Computed values

[PBEsol ΔSCF on r2SCAN+rVV10 geometries] clean surface of InGaZnO4 in the amorphous phase, surface Zn atom (bonded to 3 O, and to S of the adsorbate; 1.5 Å below the adsorbate-free surface's top heavy atom; one of 2 alike) beside reacted EtSH (split into C2H5S (on Zn) and H (on O)), adsorbed at a surface density of 0.86 × 10¹⁴ per cm² (remark: its lab check passed, but had no case like this; one small patch, and a learned potential made the glass; its calibration, in a metal, may not carry over; other products may be lower): Zn 2p3/2 XPS peak position on a binding-energy scale zeroed at the adsorbate-free surface's vacuum level and calibrated with one measured line = 1027.18 eV
[r2SCAN ΔSCF on r2SCAN+rVV10 geometries] hydroxylated wurtzite ZnO(10-10), with 3.0 terminal OH, 3.0 bridging OH and 3.0 H2O per nm² (remark: its calibration, in a metal, may not carry over): Zn 2p3/2 core ionization energy at an interior site around 6 Å deep (from the vacuum level, calibrated to one experimental peak) = 1025.69 eV